| formula | system | theory | remark | ⟨M–O⟩ bond length of 3-coordinated O at the positive polar (P⁺) termination [angstrom] | average Bader charge of 3-fold coordinated O on the positive polar surface [e] | ⟨M–O⟩ bond length of 4-coordinated O at the positive polar (P⁺) termination [angstrom] | average Bader charge of 4-fold coordinated O on the positive polar surface [e] | average bond length of OH coordinated to 1 cation on the positively polarized surface [angstrom] | average Bader charge qB of OH attached to 1 cation on the positively polarised face [e] |
|---|---|---|---|---|---|---|---|---|---|
| slab model of the orthorhombic Pca21 Hf0.5Zr0.5O2 (111) surface (free-standing, 4 cation layers) | c-axis polarization, alternating hafnium and zirconium planes, uptake of 4 H2O per face, negative face gaining 1 H⁺ from the positive face, both per 45 Å² cell | r2SCAN+rVV10 | not checked against measurements | 2.13 | -1.31 | 2.19 | -1.34 | 2.16 | -0.71 |